Simulation summary

When the complex formed by substitutional N on the O site and substitutional N on the O site in InGaZnO₄ (P2/m, no. 10) (Ga and Zn ordered in rows, charge +3, spin 1/2, on the O site with 2 Ga and 2 Zn at a mean 1.99 Å and the O site with 1 Ga and 3 In at a mean 2.15 Å, about Cs symmetry, nucleus: Zn with 3 O at 1.92 to 1.94 Å, 3.22 Å from the atom with the most spin, mean of 2 alike) is calculated with DD-PBE0 on HSE06 geometries (remark: the isotropic part lacks core polarization), the isotropic ⁶⁷Zn hyperfine coupling a is 3.80 MHz and the axial ⁶⁷Zn hyperfine coupling b (A∥ = a + 2b) is 1.19 MHz. We ran LAK on r2SCAN geometries on an O atom (bonded to 3 Ga at 1.84 to 1.94 Å) (the 3rd highest in coupling of 3 such) in amorphous gallium zinc oxide with an atomic Ga:Zn ratio of 5:1 (sample 1, generated by quenching, no defect introduced) (remark: such values missed their lab check; a learned potential made the glass) and found that its quadrupole coupling C_Q of ¹⁷O is 5.38 MHz. When AlN(10-10), with one NH2 on each top Al and one H on each top N, after adsorbing 6.5 HCl per nm² (0.93 nm² supercell) is calculated with r2SCAN+rVV10 (remark: from a provisional projection), the mean ICOHP of the intact back bonds to N before the modification (surface Al bonded to 1 Cl of the added atoms) is -5.41 eV and the mean ICOHP of the intact back bonds to N after the modification (surface Al bonded to 1 Cl of the added atoms) is -5.51 eV. We ran ωB97X-D3(BJ) on the bimolecular gas-phase exchange TaI₅ + AlH(CH₃)₂ → TaHI₄ + Al(CH₃)₂I and found that its reaction entropy at 298 K and 1 bar is 15.2 J/(mol K) and its zero-point contribution to the reaction enthalpy is 5.6 kJ/mol. When interstitial H in amorphous In-Ga-Zn oxide (In:Ga:Zn = 4:2:3) (168-atom sample no. 5) is calculated with HSE06 (relaxed in HSE06) (remark: a learned potential made the glass; not checked against measurements; the RPA puts such levels lower in energy), the transition level below conduction band (+1/-1, between each charge's most stable site, counting only the hydride at -1) is -1.10 eV and the transition level below conduction band (+1/-1, between each charge's most stable site) is -0.83 eV. When gaseous Sb(NMe2) (name: (dimethylamido)antimony) is calculated with ωB97M-V without VV10//ωB97X-D3(BJ) (remark: a ground state's spin is unsure), the dipole moment is 0.90 D. We ran PBE0-D3(BJ)/SMD//B3LYP-D4 on the aqueous cleavage of the Si-C bond of Si(OH)3-C≡CH (a cluster model of a low-k film, as made or after a plasma) by water (+3 explicit H2O, pure H2O, associative) (remark: this method missed its lab check) and found that its Gibbs energy barrier at 25 °C (largest rise from the reactants or any minimum reached first) is 102.4 kJ/mol and its log10 of the Eyring rate per bond in s⁻¹ (25 °C, in pure water) is -5.2. When the He–He pair (neutral atoms, isolated) (lowest-energy spin-unrestricted solution found) is calculated with scalar-relativistic r2SCAN, the net number of unpaired spins (0.05 Å apart) is 0.00, the net number of unpaired spins (0.07 Å apart) is 0.00, the net number of unpaired spins (0.25 Å apart) is 2, the net number of unpaired spins (0.3 Å apart) is 2, the net number of unpaired spins (0.4 Å apart) is 0.00 and the net number of unpaired spins (0.45 Å apart) is 0.00. We ran scalar-relativistic Hartree-Fock on an isolated pair of neutral Li and O atoms (lowest electronic state found, relative to the separate atoms) (remark: not checked against measurements) and found that its interaction energy (0.05 Å apart) is 5101.9 eV, its interaction energy (0.07 Å apart) is 3287.3 eV, its interaction energy (0.1 Å apart) is 1999.4 eV, its interaction energy (0.125 Å apart) is 1430.5 eV, its interaction energy (0.15 Å apart) is 1065.8 eV and its interaction energy (0.2 Å apart) is 633.9 eV. When an In atom (neighbours O at 2.08, 2.10, 2.14, 2.18 and 2.41 Å; nearest metal Zn at 3.23 Å; 2.12 Å from the defect) at an O vacancy (charge +2; the missing O was bonded to 1 In, 1 Ga and 1 Zn; nearest metals Ga at 1.9 Å, In at 2.1 Å, Zn at 2.3 Å, Zn at 3.2 Å and Zn at 3.3 Å) in a-InGaZnO (In:Ga:Zn = 1:1:4) is calculated with HSE06 on r2SCAN geometries (remark: such values missed their lab check, which had only other elements; a learned potential made the glass; includes a lasting rearrangement of the glass), the quadrupole coupling C_Q of ¹¹⁵In is -197 MHz and the field-gradient asymmetry η is 0.65. When the Si–N bond-breaking step in wet etching of silicon nitride by aqueous HF in the presence of H₃O⁺ (SiH-NH at one corner of a Si₄(NH)₆ cage cluster, H at the others) (direct reaction with 1 molar preassociated etchant, no adduct formed, 3 added explicit waters, not the lowest path identified) is calculated with ωB97M-V/C-PCM//B3LYP-D4 (remark: this method missed its lab check; ωB97M-V's Si-N barriers are far below those from measured etch rates), the Gibbs energy barrier at 25 °C (largest rise from the reactants or any minimum reached first) is 0.1 kJ/mol. When a free-standing (100) film of 6 cation layers cut from polar orthorhombic (Pca21) Hf0.5Zr0.5O2 (polar axis c, Hf and Zr in alternate planes, at -3% biaxial strain, bare) is calculated with r2SCAN+rVV10 (remark: not checked against measurements), the in-plane stress along the cell's 4.89 Å edge (of the equally strained bulk crystal, positive if tensile) is -12.05 GPa, the in-plane stress perpendicular to the cell's 4.89 Å edge (of the equally strained bulk crystal, positive if tensile) is -12.08 GPa, the in-plane shear stress magnitude along the cell's 4.89 Å edge (of the equally strained bulk crystal) is 0.02 GPa, the surface stress along the cell's 4.89 Å edge (positive if tensile) is 0.38 N/m, the surface stress perpendicular to the cell's 4.89 Å edge (positive if tensile) is -0.17 N/m and the magnitude of the shear surface stress along the cell's 4.89 Å edge is 5.02 N/m. We ran rev-vdW-DF2 on Sn-site Sb in free-standing SnO single layer (remark: a further charge may be stable) and found that its most stable charge with Fermi level in mid gap is 1 e. We ran DFT (r2SCAN) on substitutional W on the Ti site in TiN (remark: not checked against measurements) and found that its isotropic principal value of the elastic dipole (positive if it expands the crystal) is 2.0 eV. We ran scalar-relativistic PBE0 on the H + Kr system (two neutral atoms in free space) (lowest-energy state found, with respect to the isolated atoms) (remark: not checked against measurements) and found that its interaction energy (0.25 Å apart) is 468.6 eV, its interaction energy (0.3 Å apart) is 314.5 eV, its interaction energy (0.35 Å apart) is 223.5 eV, its interaction energy (0.4 Å apart) is 165.3 eV, its interaction energy (0.45 Å apart) is 125.4 eV and its interaction energy (0.5 Å apart) is 96.43 eV. When gaseous GaBr2(C2H4) (name: dibromo(ethylene)gallium) is calculated with ωB97M-V//ωB97X-D3(BJ) (remark: not checked against measurements), the adiabatic electron affinity (the anion is in loosely held pieces) is 2.96 eV. When La2Zn17 (R-3m) (r2SCAN structure) is calculated with r2SCAN with spin–orbit coupling + Boltzmann transport with a constant mean free path (remark: the same calculation in r2SCAN missed its lab check), the apparent carrier density from the size of the mean Hall coefficient at 295 K is 2.08 ×10²² cm⁻³ and the Hall mobility at 295 K per nm of mean free path is 1.38 cm²/(V s). When a Ga dangling bond backed by two As atoms and one O atom near the Al₂O₃ interface with the cation-terminated (001) face of In₀.₅Ga₀.₅As (0.5 Å into the In0.5Ga0.5As from interface 2, the lower cation-terminated (001) face of In0.5Ga0.5As against Al2O3, total charge 0, reaction: Ga• + HCl → Ga-Cl + H) is calculated with LC-ωPBE (remark: one path at one site in one model; the dangling bond's spin starts on another atom; the released atom ends up bonded, not free; not checked against measurements), the energy of the initial state relative to the neutral dangling bond alone and HCl in the gas is 0.05 eV, the energy of the transition state relative to the neutral dangling bond alone and HCl in the gas is 0.22 eV and the reaction energy from separated reactants to separated products is 0.26 eV. We ran ωB97M-V/SMD//B3LYP-D4 on Si–O bond cleavage in the silicon oxynitride cluster model SiF₃-OSi(NH₂)₃ by F⁻ in aqueous solution (microsolvated by 3 extra waters, 1 mol/L etchant, associative route) (remark: this method missed its lab check; no saddle was found, so a constrained structure stands in for it; in ωB97M-V/SMD it lies below a neighboring minimum, so is no barrier from that side) and found that its Gibbs energy of the first transition state relative to the separated reactants (Si-F forms, 25 °C) is 34.3 kJ/mol. When Er-doped polar orthorhombic HfO₂ (Pca2₁) with Er on 12.5% of cation sites and charge-compensating vacancies on 3.12% of O sites (zero stress, one Hf₂₈Er₄O₆₂ SQS supercell, coherent switching, oxygen moving across the cation planes, Pbcm pathway) is calculated with r2SCAN+rVV10 (remark: not checked against measurements), the switching barrier is 182.1 meV per formula unit, the energy of the reversed state relative to the start, with the dopants left in place is 21.3 meV per formula unit and the spontaneous polarization (half the charge switched along c) is 69.8 μC/cm². We ran LAK + Boltzmann transport on hcp Ru(10-10) roughened by 0.25 monolayer of its own atoms on random lattice sites (mean of 2 samples, cut with its top layer 0.78 Å above the next, 92 Å² surface cell) (remark: the same calculation in r2SCAN missed its lab check) and found that its diffuseness 1 - p of electron scattering (share of drift momentum lost, 0 if specular) is 0.848, its added resistivity times thickness per surface of a thick film (averaged over current directions) is 5.74 μΩ cm nm, its added resistivity times thickness per surface of a thick film (current along [1-210]) is 7.76 μΩ cm nm and its added resistivity times thickness per surface of a thick film (current along [0001]) is 3.72 μΩ cm nm. When gaseous AlEt2 (name: diethylaluminium) is calculated with B2GP-PLYP-D3(BJ)//ωB97X-D3(BJ) (remark: not checked against measurements), the vertical ionization energy is 6.79 eV, the vertical electron affinity is 0.62 eV, the adiabatic electron affinity is 0.90 eV and the anion vertical detachment energy is 1.12 eV. We ran rev-vdW-DF2 on r2SCAN+rVV10 geometries on one W atom on unsupported 1H-MoS₂ monolayer at 6% biaxial tensile strain with a closest pair of S vacancies split between the two faces (remark: the same calculation in r2SCAN+rVV10 missed its lab check) and found that its binding energy (at its deepest site, against the free atom, positive if bound) is 7.35 eV, its energy relative to the free atom (at the transition state for passing through) is -6.30 eV, its energy relative to an adatom on the pristine sheet (at its deepest site) is -1.28 eV and its energy relative to an adatom on the pristine sheet (at the transition state for passing through) is -0.23 eV. When the reactant complex (RC) of HfI₄(g) + Si(OH)(OSiH₃)₃(g) → Hf(OSi(OSiH₃)₃)I3(g) + HI(g) (singlet; second reactant: a molecular model of a lone silanol; surface modeled: silica) is calculated with ωB97X-D3(BJ), the entropy at 298 K and 1 bar relative to the separated reactants is -227.8 J/(mol K), the Hf-O distance (additional bond between the two reactants) is 2.34 Å, the Hf-O Mayer bond order (additional bond between the two reactants) is 0.28 and the total Hirshfeld charge on the first reactant's atoms is -0.19 e.